According to PBE+D3(BJ), GaB$_3$N$_3$P (space group P3m1) has a DOS within ~0.2 eV of E$_F$ of 0.173 states/eV per atom.